Simulation summary

- Zr$_2$PdGe$_2$ (space group No. 12): r²SCAN Im ε$_{inter}$ at ħω = 0.5 eV 57, Im ε$_{inter}$ at ħω = 0.75 eV 32, Im ε$_{inter}$ at ħω = 1 eV 25, Im ε$_{inter}$ at ħω = 1.25 eV 25, Im ε$_{inter}$ at ħω = 1.5 eV 23, Im ε$_{inter}$ at ħω = 2 eV 21
- Hf2RhAu (space group C2/m): r²SCAN Im ε$_{inter}$ at ħω = 0.5 eV 62, Im ε$_{inter}$ at ħω = 0.75 eV 57, Im ε$_{inter}$ at ħω = 1 eV 41, Im ε$_{inter}$ at ħω = 1.25 eV 36, Im ε$_{inter}$ at ħω = 1.5 eV 28, Im ε$_{inter}$ at ħω = 2 eV 17
- IrPt2Cu (space group Cmmm): r²SCAN Im ε$_{inter}$ at ħω = 3 eV 14, Im ε$_{inter}$ at ħω = 5 eV 5.5
- La$_2$RhIn$_3$ (space group No. 25): r²SCAN Im ε$_{inter}$ at ħω = 0.5 eV 54, Im ε$_{inter}$ at ħω = 0.75 eV 39, Im ε$_{inter}$ at ħω = 1 eV 30, Im ε$_{inter}$ at ħω = 1.25 eV 23, Im ε$_{inter}$ at ħω = 1.5 eV 24, Im ε$_{inter}$ at ħω = 2 eV 15
- Zr10Ga6C (space group P-31m): r²SCAN Im ε$_{inter}$ at ħω = 0.5 eV 59, Im ε$_{inter}$ at ħω = 0.75 eV 41, Im ε$_{inter}$ at ħω = 1 eV 34, Im ε$_{inter}$ at ħω = 1.25 eV 25, Im ε$_{inter}$ at ħω = 1.5 eV 21, Im ε$_{inter}$ at ħω = 2 eV 18
- Y$_3$CuAl$_3$Ge$_2$ (space group No. 189): r²SCAN Im ε$_{inter}$ at ħω = 3 eV 15, Im ε$_{inter}$ at ħω = 5 eV 7.2
- Mg$_5$Ag$_4$In (space group No. 123): r²SCAN Im ε$_{inter}$ at ħω = 0.5 eV 61, Im ε$_{inter}$ at ħω = 0.75 eV 29, Im ε$_{inter}$ at ħω = 1 eV 58, Im ε$_{inter}$ at ħω = 1.25 eV 32, Im ε$_{inter}$ at ħω = 1.5 eV 19, Im ε$_{inter}$ at ħω = 2 eV 15
- ZrTi$_3$C$_2$Sb$_2$ (space group No. 156): r²SCAN Im ε$_{inter}$ at ħω = 3 eV 13, Im ε$_{inter}$ at ħω = 5 eV 12